DFT results

DFT-PBEsol run on CoAgSi4 (R-3m), (11-20) surface, 5.7 Å thin film finished: vacuum work function = 4.78 eV